{"formula": "clean ruthenium (0001) surface", "case": "reaction Ru(tmm)(CO)3 → Ru(tmm)(CO)2* + CO* (Ru(tmm)(CO)3 = tricarbonyl(trimethylenemethane)ruthenium) at a full inhibitor layer of benzoic acid (bound by PhCOOH → C7H5O2* + ½ H2; 1.9 per nm²), less one molecule per cell,, lateral cell area: 1.57 nm²", "xc": "optB88-vdW//r2SCAN+rVV10", "remark": "not checked against measurements", "reaction energy before product desorption, relative to the separated reactants [eV]": -3.49}
{"formula": "bare TiN(100) surface", "case": "reaction 2 PC4H10O3* → PC4H10O2* + PC4H9O3* + HO* at a full inhibitor layer of butylphosphonic acid (bound by BuPO3H2 → PC4H10O3* + ½ H2; 5.6 per nm²), lateral cell area: 1.78 nm²", "xc": "rev-vdW-DF2//r2SCAN+rVV10", "remark": "r2SCAN+rVV10 missed its lab check on layers' densities and losses; other bonds change too; the products may lie far above their lowest places", "ΔE_rxn to the adsorbed products [eV]": 2.56}
{"formula": "hydroxylated ZrO₂(-111) in the monoclinic phase, with 4.5 bridging OH/nm²", "case": "reaction O-H* + Ru(acac)3 → O-Ru(acac)2* + Hacac (Ru(acac)3 = tris(acetylacetonato)ruthenium), lateral cell area: 1.33 nm²", "xc": "HSE06-D3(BJ)//r2SCAN+rVV10", "remark": "not checked against measurements", "reaction energy before product desorption, relative to the separated reactants [eV]": -1.62, "net reaction energy with reactants and products at infinite separation [eV]": 0.14, "net reaction energy with reactants and products at infinite separation and the surface annealed [eV]": -1.29, "product desorption energy [eV]": 1.76}
{"formula": "amorphous MoO₃ surface bearing 4.1 OH groups per square nanometer, a model of the native oxide on Mo metal", "case": "reaction Mo(C6H6)2 → C12H11Mo* + H* (by C-H scission, and then H2O leaves to the gas, taking the surface's OH with it), lateral cell area: 1.46 nm²", "xc": "rev-vdW-DF2//r2SCAN+rVV10", "remark": "not checked against measurements; a structure isn't fully relaxed; one patch of a glass that a learned potential made; other bonds change too", "net reaction energy with reactants and products at infinite separation and the surface annealed [eV]": -0.44}
{"formula": "amorphous HfO2 with 6.7 F per nm²", "case": "reaction [C6H6N]H* + Ru(EtCp)2 → [C6H6N]Ru(EtCp)* + EtCpH (Ru(EtCp)2 = bis(ethylcyclopentadienyl)ruthenium) at a full inhibitor layer of aniline (bound by aniline → aniline*; 3.3 per nm²), 1.19 nm² cell", "xc": "rev-vdW-DF2//r2SCAN+rVV10", "remark": "not checked against measurements; a spectator ligand has slipped on or left its metal; one patch of a glass that a learned potential made; the slab has a lower form", "reaction energy before product desorption, relative to the separated reactants [eV]": 2.78}
{"formula": "Si(110), with one H on each top Si atom", "case": "reaction Si-H* + Hf(NEtMe)4 → Si-NEtMe* + HfH(NEtMe)3 (Hf(NEtMe)4 = tetrakis(ethylmethylamido)hafnium), 1.25 nm² cell", "xc": "ωB97M-V//r2SCAN+rVV10", "remark": "not checked against measurements", "net reaction energy with reactants and products at infinite separation [eV]": 0.56}
{"formula": "(101)-oriented α-cristobalite SiO₂ capped with 4.9 Cl atoms per nm² of surface", "case": "reaction Cl* + RuO4 → RuO4Cl* (bound by one of its O in the place of that Cl), lateral cell area: 1.63 nm²", "xc": "rev-vdW-DF2//r2SCAN+rVV10", "remark": "not checked against measurements", "reaction energy before product desorption, relative to the separated reactants [eV]": 0.31}
{"formula": "clean copper (111) surface", "case": "reaction [C8H17S]* + RuO4 → [C8H17S]ORuO3* at a full inhibitor layer of 1-octanethiol (bound by OctSH → C8H17S* + ½ H2; 6.1 per nm²), lateral cell area: 1.48 nm²", "xc": "r2SCAN+rVV10", "remark": "not checked against measurements", "reaction energy before product desorption, relative to the separated reactants [eV]": -0.96}
{"formula": "a-WO₃ with 4.1 OH/nm² (W native oxide model)", "case": "reaction C5H13O2Si* + H2 → C5H14O2Si + H* at a full inhibitor layer of trimethoxy(propyl)silane (bound by Si(nPr)(OMe)3 + H* → SiC5H13O2* + CH4O; 2.0 per nm²), lateral cell area: 1.46 nm²", "xc": "rev-vdW-DF2//r2SCAN+rVV10", "remark": "r2SCAN+rVV10 missed its lab check on layers' densities and losses; one patch of a glass that a learned potential made", "reaction energy before product desorption, relative to the separated reactants [eV]": 1.10, "net reaction energy with reactants and products at infinite separation [eV]": 1.91, "product desorption energy [eV]": 0.81}
{"formula": "a-Al₂O₃ slab with 7.2 surface OH per nm²", "case": "reaction O-H* + RuO4 → O-RuO3(OH)*, lateral cell area: 1.11 nm²", "xc": "r2SCAN+rVV10", "remark": "not checked against measurements; one patch of a glass that a learned potential made; the slab has a lower form", "reaction energy before product desorption, relative to the separated reactants [eV]": -0.37}
{"formula": "a-Si₃N₄ with an areal density of 4.3 per nm² for NH₂ and 4.3 per nm² for NH", "case": "reaction NH2* + HexSH → C6H13S* + NH3 (HexSH = hexanethiol), lateral cell area: 1.16 nm²", "xc": "ωB97M-V//r2SCAN+rVV10", "remark": "not checked against measurements; its edge-sharing tetrahedra may be unusually reactive; one patch of a glass that a learned potential made; the slab has a lower form", "reaction energy before product desorption, relative to the separated reactants [eV]": -0.97, "product desorption energy [eV]": 0.54}
{"formula": "bare C54-TiSi2(001)", "case": "reaction Ru(PhEt)(Et-chd) → Ru(PhEt)* + Et-chd* (with further changes of bonds; Ru(PhEt)(Et-chd) = (1-ethyl-1,4-cyclohexadiene)(ethylbenzene)ruthenium), 1.57 nm² cell", "xc": "RPBE//r2SCAN+rVV10", "remark": "not checked against measurements; other bonds change too; the slab has a lower form", "reaction energy before product desorption, relative to the separated reactants [eV]": -0.68}